{"compound": "isolated neutral S–Fe atom pair", "system": "interaction energy as a fraction of the bare internuclear repulsion, lowest state identified", "method": "scalar-relativistic r²SCAN", "remark": "not checked against measurements", "V(r)/[Z₁Z₂e²/(4πε₀r)] at a separation of 1.8 Å": -0.00104}
{"compound": "an isolated pair of neutral Ba and Ta atoms", "system": "lowest electronic state found, the interaction energy over the bare nuclei's repulsion", "method": "scalar-relativistic r²SCAN", "remark": "not checked against measurements; lacks spin-orbit coupling, which matters here", "V(r)/[Z₁Z₂e²/(4πε₀r)] at a separation of 2 Å": 0.000103, "V(r)/[Z₁Z₂e²/(4πε₀r)] at a separation of 2.2 Å": 1.73e-06, "V(r)/[Z₁Z₂e²/(4πε₀r)] at a separation of 2.4 Å": -4.84e-05, "V(r)/[Z₁Z₂e²/(4πε₀r)] at a separation of 2.6 Å": -7.51e-05}
{"compound": "an isolated pair of neutral B and Ti atoms", "system": "lowest electronic state found, the interaction energy over the bare nuclei's repulsion", "method": "scalar-relativistic r²SCAN", "remark": "not checked against measurements", "V(r)/[Z₁Z₂e²/(4πε₀r)] at a separation of 0.1 Å": 0.515, "V(r)/[Z₁Z₂e²/(4πε₀r)] at a separation of 0.125 Å": 0.453, "V(r)/[Z₁Z₂e²/(4πε₀r)] at a separation of 0.15 Å": 0.402, "V(r)/[Z₁Z₂e²/(4πε₀r)] at a separation of 0.2 Å": 0.319, "V(r)/[Z₁Z₂e²/(4πε₀r)] at a separation of 0.25 Å": 0.251, "V(r)/[Z₁Z₂e²/(4πε₀r)] at a separation of 0.3 Å": 0.199}
{"compound": "isolated neutral He–Au atom pair", "system": "interaction energy as a fraction of the bare internuclear repulsion, lowest state identified", "method": "scalar-relativistic r²SCAN", "remark": "not checked against measurements", "V(r)/[Z₁Z₂e²/(4πε₀r)] at a separation of 0.1 Å": 0.423, "V(r)/[Z₁Z₂e²/(4πε₀r)] at a separation of 0.125 Å": 0.360, "V(r)/[Z₁Z₂e²/(4πε₀r)] at a separation of 0.15 Å": 0.308, "V(r)/[Z₁Z₂e²/(4πε₀r)] at a separation of 0.2 Å": 0.227, "V(r)/[Z₁Z₂e²/(4πε₀r)] at a separation of 0.25 Å": 0.174, "V(r)/[Z₁Z₂e²/(4πε₀r)] at a separation of 0.3 Å": 0.138}